Within DFT-r2SCAN, mode I cleavage on (310) in cubic Cu (copper) in Fm-3m, no. 225 (interlayer spacing 0.56 Å at the cleavage plane) is found to have a rigid-body separation energy E_sep at a crack opening of 1.4 Å of 2.556 J m-2, a rigid-body separation energy E_sep at a crack opening of 1.9 Å of 3.141 J m-2, a rigid-body separation energy E_sep at a crack opening of 2.6 Å of 3.584 J m-2, a rigid-body separation energy E_sep at a crack opening of 3.6 Å of 3.824 J m-2 and an ideal work of separation (rigid, fully separated) of 3.909 J m-2. Brittle cleavage along a (111) sheet of Ge solutes occupying Rh lattice sites in cubic Rh (elemental rhodium) in Fm-3m, no. 225 (Ge areal density 4.0 nm⁻², i.e. 1 per 4 in-plane primitive cells, uncharged cell, interlayer spacing 2.19 Å at the cut) was studied in DFT-r2SCAN, where its ideal work of separation (rigid, fully separated) equals 4.087 J m-2. Mode I cleavage on (100) in cubic FeAl (iron monoaluminide) in Pm-3m, no. 221 (fracture surfaces ending in Fe and Al layers respectively, originally 1.42 Å apart) was studied in DFT-r2SCAN (remark: a lower, probably false magnetic state was set aside), where its rigid-body separation energy E_sep at a crack opening of 1.05 Å equals 3.149 J m-2, its rigid-body separation energy E_sep at a crack opening of 1.4 Å equals 4.136 J m-2, its rigid-body separation energy E_sep at a crack opening of 1.9 Å equals 5.075 J m-2, its rigid-body separation energy E_sep at a crack opening of 2.6 Å equals 5.765 J m-2, its rigid-body separation energy E_sep at a crack opening of 3.6 Å equals 6.141 J m-2 and its ideal work of separation (rigid, fully separated) equals 6.311 J m-2. Within DFT-r2SCAN, mode I cleavage on (110) in cubic Mo (molybdenum) in Im-3m, no. 229 (interlayer spacing 2.23 Å at the cleavage plane) is found to have a rigid-body separation energy E_sep at a crack opening of 0.15 Å of 0.181 J m-2, a rigid-body separation energy E_sep at a crack opening of 0.3 Å of 0.572 J m-2, a rigid-body separation energy E_sep at a crack opening of 0.45 Å of 1.092 J m-2, a rigid-body separation energy E_sep at a crack opening of 0.6 Å of 1.669 J m-2, a rigid-body separation energy E_sep at a crack opening of 0.8 Å of 2.443 J m-2 and a rigid-body separation energy E_sep at a crack opening of 1.05 Å of 3.326 J m-2. (0001) cleavage through a layer of interstitial N in hexagonal Co (cobalt metal) in P6_3/mmc, no. 194 (N areal density 4.78 nm⁻², i.e. 1 per 4 in-plane primitive cells, uncharged cell, interlayer spacing 1.98 Å at the cut) was studied in DFT-PBEsol, where its rigid-body separation energy E_sep at a crack opening of 2.2 Å equals 4.533 J m-2 and its ideal work of separation (rigid, fully separated) equals 4.722 J m-2. Within DFT-r2SCAN, mode I cleavage on (110) in cubic Al3Sc (scandium trialuminide) in Pm-3m, no. 221 (L12 structure, cut between atomic planes 1.44 Å apart, with Al and Sc outermost on one side and Al on the other) is found to have a rigid-body separation energy E_sep at a crack opening of 0.15 Å of 0.075 J m-2, a rigid-body separation energy E_sep at a crack opening of 0.3 Å of 0.266 J m-2, a rigid-body separation energy E_sep at a crack opening of 0.45 Å of 0.526 J m-2, a rigid-body separation energy E_sep at a crack opening of 0.6 Å of 0.833 J m-2, a rigid-body separation energy E_sep at a crack opening of 0.8 Å of 1.228 J m-2 and a rigid-body separation energy E_sep at a crack opening of 1.05 Å of 1.672 J m-2. Within DFT-r2SCAN, mode I cleavage on (10-10) in rhombohedral Al2O3 (aluminum(III) oxide) in R-3c, no. 167 (corundum phase, O termination on both faces, interlayer spacing 1.15 Å at the cleavage plane) is found to have a rigid-body separation energy E_sep at a crack opening of 1.05 Å of 4.717 J m-2, a rigid-body separation energy E_sep at a crack opening of 1.4 Å of 5.862 J m-2, a rigid-body separation energy E_sep at a crack opening of 1.9 Å of 6.820 J m-2, a rigid-body separation energy E_sep at a crack opening of 2.6 Å of 7.417 J m-2, a rigid-body separation energy E_sep at a crack opening of 3.6 Å of 7.683 J m-2 and an ideal work of separation (rigid, fully separated) of 7.762 J m-2. Mode I cleavage on (01-12) in hexagonal SiC (carborundum) in P6_3mc, no. 186 (4H crystal, C/C termination, one atomic plane divided between the two sides) was studied in DFT-r2SCAN (remark: this cut was chosen for its relaxed work, and a flat one may break fewer bonds), where its rigid-body separation energy E_sep at a crack opening of 1.05 Å equals 6.282 J m-2, its rigid-body separation energy E_sep at a crack opening of 1.4 Å equals 7.802 J m-2, its rigid-body separation energy E_sep at a crack opening of 1.9 Å equals 8.719 J m-2, its rigid-body separation energy E_sep at a crack opening of 2.6 Å equals 8.980 J m-2 and its rigid-body separation energy E_sep at a crack opening of 3.6 Å equals 9.233 J m-2. Within DFT-r2SCAN, mode I cleavage on (01-12) in rhombohedral Bi (elemental bismuth) in R-3m, no. 166 (structure type A7, atomic plane spacing at the cut: 3.07 Å) is found to have a rigid-body separation energy E_sep at a crack opening of 1.05 Å of 0.560 J m-2, a rigid-body separation energy E_sep at a crack opening of 1.4 Å of 0.705 J m-2, a rigid-body separation energy E_sep at a crack opening of 1.9 Å of 0.827 J m-2, a rigid-body separation energy E_sep at a crack opening of 2.6 Å of 0.900 J m-2, a rigid-body separation energy E_sep at a crack opening of 3.6 Å of 0.928 J m-2 and an ideal work of separation (rigid, fully separated) of 0.935 J m-2. Within DFT-r2SCAN, cleavage on the (001) plane of TaAl3 in I4/mmm (D022 structure, cut between atomic planes 2.12 Å apart, with Al outermost on one side and Ta and Al on the other) is found to have a rigid-body separation energy E_sep at a crack opening of 1.05 Å of 2.587 J m-2, a rigid-body separation energy E_sep at a crack opening of 1.4 Å of 3.361 J m-2, a rigid-body separation energy E_sep at a crack opening of 1.9 Å of 4.045 J m-2, a rigid-body separation energy E_sep at a crack opening of 2.6 Å of 4.446 J m-2, a rigid-body separation energy E_sep at a crack opening of 3.6 Å of 4.608 J m-2 and an ideal work of separation (rigid, fully separated) of 4.655 J m-2. Within DFT-r2SCAN, mode I cleavage on (100) in cubic PtAl2 (platinum dialuminide) in Fm-3m, no. 225 (fluorite, interlayer spacing at the cut 1.47 Å, complementary Pt and Al terminations) is found to have a rigid-body separation energy E_sep at a crack opening of 0.15 Å of 0.083 J m-2, a rigid-body separation energy E_sep at a crack opening of 0.3 Å of 0.292 J m-2, a rigid-body separation energy E_sep at a crack opening of 0.45 Å of 0.579 J m-2, a rigid-body separation energy E_sep at a crack opening of 0.6 Å of 0.908 J m-2, a rigid-body separation energy E_sep at a crack opening of 0.7 Å of 1.137 J m-2 and a rigid-body separation energy E_sep at a crack opening of 0.8 Å of 1.366 J m-2. Cleavage through a sheet of P on Ru sites in the (0001) plane of Ru in P63/mmc (3.95 P per nm² or 1 per 4 primitive cells of the plane, neutral cell, cut between atomic planes 2.13 Å apart) was studied in DFT-r2SCAN, where its rigid-body separation energy E_sep at a crack opening of 0.25 Å equals 0.402 J m-2, its rigid-body separation energy E_sep at a crack opening of 0.45 Å equals 1.016 J m-2, its rigid-body separation energy E_sep at a crack opening of 0.5 Å equals 1.180 J m-2, its rigid-body separation energy E_sep at a crack opening of 0.65 Å equals 1.666 J m-2, its rigid-body separation energy E_sep at a crack opening of 0.9 Å equals 2.408 J m-2 and its rigid-body separation energy E_sep at a crack opening of 1.4 Å equals 3.499 J m-2. Within DFT-r2SCAN, (111) cleavage through a layer of interstitial H in cubic Al (aluminium) in Fm-3m, no. 225 (29.04 H atoms/nm² (2 per primitive in-plane cell), charge-neutral supercell, cleaved between atomic layers 2.30 Å apart) (remark: the guests by themselves already part the crystal) is found to have an ideal work of separation (rigid, fully separated) of 1.673 J m-2. Cleavage on the (110) plane of Fe in Im-3m (cut between atomic planes 1.97 Å apart) was studied in DFT-PBEsol, where its rigid-body separation energy E_sep at a crack opening of 1.4 Å equals 4.281 J m-2, its rigid-body separation energy E_sep at a crack opening of 1.9 Å equals 5.069 J m-2, its rigid-body separation energy E_sep at a crack opening of 2.6 Å equals 5.592 J m-2, its rigid-body separation energy E_sep at a crack opening of 3.6 Å equals 5.829 J m-2 and its ideal work of separation (rigid, fully separated) equals 5.886 J m-2. Cleavage through a sheet of Ge on Si sites in the (110) plane of Si in Fd-3m (1.19 Ge per nm² or 1 per 4 primitive cells of the plane, neutral cell, cut between atomic planes 1.92 Å apart) was studied in DFT-r2SCAN, where its rigid-body separation energy E_sep at a crack opening of 0.25 Å equals 0.239 J m-2, its rigid-body separation energy E_sep at a crack opening of 0.45 Å equals 0.649 J m-2, its rigid-body separation energy E_sep at a crack opening of 0.65 Å equals 1.138 J m-2, its rigid-body separation energy E_sep at a crack opening of 0.72 Å equals 1.316 J m-2, its rigid-body separation energy E_sep at a crack opening of 0.9 Å equals 1.770 J m-2 and its rigid-body separation energy E_sep at a crack opening of 1.4 Å equals 2.868 J m-2. Mode I cleavage on (110) in cubic InSb (indium monoantimonide) in F-43m, no. 216 (interlayer spacing 2.32 Å at the cut, mixed In/Sb termination on both faces) was studied in DFT-r2SCAN, where its rigid-body separation energy E_sep at a crack opening of 0.15 Å equals 0.036 J m-2, its rigid-body separation energy E_sep at a crack opening of 0.3 Å equals 0.125 J m-2, its rigid-body separation energy E_sep at a crack opening of 0.45 Å equals 0.248 J m-2, its rigid-body separation energy E_sep at a crack opening of 0.6 Å equals 0.387 J m-2, its rigid-body separation energy E_sep at a crack opening of 0.69 Å equals 0.473 J m-2 and its rigid-body separation energy E_sep at a crack opening of 0.8 Å equals 0.578 J m-2. Mode I cleavage on (311) in cubic MgAl2O4 (magnesium aluminium oxide) in Fd-3m, no. 227 (spinel structure, a cut that shares one atomic plane's atoms between the two sides, with O outermost on both sides) was studied in DFT-r2SCAN (remark: this cut was chosen for its relaxed work, and a flat one may break fewer bonds), where its rigid-body separation energy E_sep at a crack opening of 1.05 Å equals 3.324 J m-2, its rigid-body separation energy E_sep at a crack opening of 1.4 Å equals 4.173 J m-2, its rigid-body separation energy E_sep at a crack opening of 1.9 Å equals 4.940 J m-2, its rigid-body separation energy E_sep at a crack opening of 2.6 Å equals 5.470 J m-2 and its rigid-body separation energy E_sep at a crack opening of 3.6 Å equals 5.694 J m-2. Cleavage on the (110) plane of Pt in Fm-3m (cut between atomic planes 1.39 Å apart) was studied in DFT-r2SCAN (remark: a lower, probably false magnetic state was set aside), where its rigid-body separation energy E_sep at a crack opening of 0.15 Å equals 0.128 J m-2, its rigid-body separation energy E_sep at a crack opening of 0.3 Å equals 0.425 J m-2, its rigid-body separation energy E_sep at a crack opening of 0.45 Å equals 0.805 J m-2, its rigid-body separation energy E_sep at a crack opening of 0.6 Å equals 1.215 J m-2, its rigid-body separation energy E_sep at a crack opening of 0.8 Å equals 1.761 J m-2 and its rigid-body separation energy E_sep at a crack opening of 1.05 Å equals 2.387 J m-2. Cleavage on the (311) plane of TiC in Fm-3m (cut between atomic planes 0.65 Å apart, with C outermost on one side and Ti on the other) was studied in DFT-r2SCAN (remark: r2SCAN probably overstates the clean faces' magnetism), where its rigid-body separation energy E_sep at a crack opening of 0.15 Å equals 0.223 J m-2, its rigid-body separation energy E_sep at a crack opening of 0.3 Å equals 0.757 J m-2, its rigid-body separation energy E_sep at a crack opening of 0.45 Å equals 1.455 J m-2, its rigid-body separation energy E_sep at a crack opening of 0.6 Å equals 2.220 J m-2, its rigid-body separation energy E_sep at a crack opening of 0.8 Å equals 3.249 J m-2 and its rigid-body separation energy E_sep at a crack opening of 1.05 Å equals 4.446 J m-2. Within DFT-r2SCAN, brittle cleavage along a (111) sheet of Sn solutes occupying Au lattice sites in cubic Au (gold) in Fm-3m, no. 225 (Sn areal density 3.39 nm⁻², i.e. 1 per 4 in-plane primitive cells, uncharged cell, interlayer spacing 2.38 Å at the cut) is found to have an ideal work of separation (rigid, fully separated) of 1.393 J m-2. Mode I cleavage on (101) in tetragonal In (indium metal) in I4/mmm, no. 139 (body-centred tetragonal structure, cut between atomic planes 2.72 Å apart) was studied in DFT-r2SCAN (remark: in r2SCAN the structure is unstable, or nearly so, even before it's strained), where its rigid-body separation energy E_sep at a crack opening of 1.05 Å equals 0.362 J m-2, its rigid-body separation energy E_sep at a crack opening of 1.4 Å equals 0.468 J m-2, its rigid-body separation energy E_sep at a crack opening of 1.9 Å equals 0.575 J m-2, its rigid-body separation energy E_sep at a crack opening of 2.6 Å equals 0.659 J m-2, its rigid-body separation energy E_sep at a crack opening of 3.6 Å equals 0.704 J m-2 and its ideal work of separation (rigid, fully separated) equals 0.719 J m-2. Cleavage on the (100) plane of BaTiO3 in P4mm (tetragonal perovskite structure, cut between atomic planes 1.99 Å apart, with Ti and O outermost on one side and Ba and O on the other) was studied in DFT-r2SCAN (remark: in r2SCAN the structure is unstable, or nearly so, even before it's strained), where its rigid-body separation energy E_sep at a crack opening of 0.15 Å equals 0.101 J m-2, its rigid-body separation energy E_sep at a crack opening of 0.3 Å equals 0.325 J m-2, its rigid-body separation energy E_sep at a crack opening of 0.45 Å equals 0.593 J m-2, its rigid-body separation energy E_sep at a crack opening of 0.6 Å equals 0.864 J m-2, its rigid-body separation energy E_sep at a crack opening of 0.8 Å equals 1.198 J m-2 and its rigid-body separation energy E_sep at a crack opening of 1.05 Å equals 1.546 J m-2. Mode I cleavage on (0001) in hexagonal MoP (molybdenum monophosphide) in P-6m2, no. 187 (isostructural with WC, split between atomic planes initially 1.59 Å apart, exposing P on one face and Mo on the opposite face) was studied in DFT-r2SCAN, where its rigid-body separation energy E_sep at a crack opening of 1.05 Å equals 3.885 J m-2, its rigid-body separation energy E_sep at a crack opening of 1.4 Å equals 4.699 J m-2, its rigid-body separation energy E_sep at a crack opening of 1.9 Å equals 5.406 J m-2, its rigid-body separation energy E_sep at a crack opening of 2.6 Å equals 5.963 J m-2, its rigid-body separation energy E_sep at a crack opening of 3.6 Å equals 6.275 J m-2 and its ideal work of separation (rigid, fully separated) equals 6.404 J m-2.